Computed values

With r2SCAN+rVV10, we obtain for tellurium incorporated on the bromine sublattice (site 1 of 3) in Br2 I1 Zr1 [Amm2] (substitution level 1/16) a substitution energy E_sub of 1.2 eV.

Calculations on bismuth incorporated on the gallium sublattice in hexagonal gallium telluride [P63/mmc] (substitution level 1/16) with SG4 yield a density of states N(E) averaged over approximately E_F ± 0.4 eV of 0.060 states/eV per atom.

With DFT (PBEsol), we obtain for the (11-20) surface of AgInTe2 (silver indium telluride) [P3m1] (9.1 Å slab) a surface energy of 0.2 J m⁻².

Calculations on the (100) surface of La3 Ni1 Pt3 [Imm2] (10.1 Å slab) with HSE12s yield a density of states N(E) averaged over approximately E_F ± 0.2 eV of 0.488 states/eV per atom.

With PET-OMat-S (machine-learned potential), we obtain for Ge1 Ir3 [I4/mcm] a lowest zone-centre optic mode frequency (negative when imaginary) of 62.95 cm^-1.

Calculations on aluminum incorporated on the boron sublattice (site 6 of 6) in As5 B6 Sb1 [Pm] (substitution level 1/24) with PET-MAD-S 1.6 (machine-learned potential) yield a substitution energy E_sub of 0.5 eV.

Calculations on Au4 Ba3 Cd3 Mg1 [Cm] with SevenNet-0 (machine-learned potential) yield a bulk modulus K of 38 GPa.

Calculations on the (010) surface of Bi1 Sc1 Se3 [P21/m] (7.9 Å slab) with DFT (PBEsol) yield an ionization energy of 5.6 eV.

Calculations on the (010) surface of F4 Mn1 Zn1 [P21/c] (9.6 Å slab) with LDA+U (remark: not the ground state) yield an ionization energy of 7.4 eV.

With r2SCAN meta-GGA, we obtain for CaCuBi [P4/nmm] (remark: without LO-TO splitting) a maximum zone-center phonon frequency (no LO-TO splitting) of 174 cm^-1.

Calculations on the (001) surface of EuI2 (europium(II) iodide) [P21/c] (7.7 Å slab) with HSE06 hybrid DFT yield a net magnetic moment μ of 2.3 μB/atom.

Calculations on a neutral gold vacancy defect in As2 Au1 Ge1 [I-42d] (32-atom supercell, referenced to the pure elements) with r2SCAN+rVV10 yield an energy of formation of 1.0 eV.